crystal; space group; system; observed; functional; result
MoP; P6_3/mmc; -; MoP (hexagonal, P-6m2): density 7.34 g/cm³ (298 K); GGA-PBEsol; "ρ_calc 7.46 g/cm³; density of states at the Fermi level 0.43 per eV per atom"
trigonal Te; -; -; density 6.1 g/cm³; r²SCAN+D4; "ρ_calc 6.60 g/cm³; density of states at the Fermi level 0.459 per eV per atom"
Lu2TaAlC2; P6_3/mmc; -; -; r²SCAN; "ρ_calc 10.06 g/cm³; energy above the convex hull of competing phases 60 meV per atom; cohesion energy 6.52 eV/atom; density of states at the Fermi level 0.36 per eV per atom"
Hg3ZrTe2Br6; R-3m; nonmagnetic calculation; -; r²SCAN+rVV10; "ρ_calc 5.86 g/cm³; cohesion energy 2.76 eV/atom"